Simulation summary

crystal & theory & remark & result \\
\hline
gas-phase abstraction pathway from WF$_6$ + SiCl$_3$ to WF$_5$ + SiCl$_3$F & PW6B95-D3(BJ)//ωB97X-D3(BJ) & the same calculation in ωB97M-V missed its lab check on transition metals' reaction enthalpies; strong spin-orbit coupling is left out & 298 K reaction enthalpy -138.4 kJ/mol \\
gas-phase reaction As(nPr)3 → AsH(nPr)2 + propene & ωB97M(2)//PBE0-D3(BJ) & not checked against measurements & ΔH_298K for the reaction 101.7 kJ/mol \\